Simulation summary

In2GaN3 [P3m1] / PBE+D3 / calculated E_LUMO − E_HOMO: 0.000 eV
VPBr [P6₃mc], nanosheet, thickness of 2 layers / PBE+D3(BJ) / nearest-neighbor distance averaged over all atoms: 2.424 angstrom / z_max − z_min of the atomic positions: 9.040 angstrom / mean interlayer distance: 5.901 angstrom
PbSiGe₂ [P3m1] / LAK (remark: doubtful) / N(E) within ~0.4 eV of E_F: 0.095 states/eV per atom
HfSnGe₂O₈ [I4̄], Al_Ge center (site 1 of 2), on 1 of 8 sublattice sites / DFT-PBE / total spin moment per cell: 1 Bohr magnetons / maximum site-projected spin moment: 0.095 Bohr magnetons
FePdNi₂ intermetallic [P4/mmm] / DFT-PBEsol / N(E) within ~0.4 eV of E_F: 0.866 states/eV per atom / spin polarization around the Fermi energy: -61.27 % / maximum site-projected spin moment: 3.049 Bohr magnetons
indium gallium aluminum arsenide InGaAlAs₃ [P3m1], (112̄0) facet, 8.3 Å thick film / DFT-HSE06 / ionization energy: 5.5 eV
GePtS₂Se₂ [P2/m] / rVV10 / enthalpy of formation: -0.4 eV/atom
PtPd₃Te₄Se₄ [P3m1], S_Se center (site 2 of 4), on 1 of 12 sublattice sites / DFT-PBE / substitution energy E_sub: 0.3 eV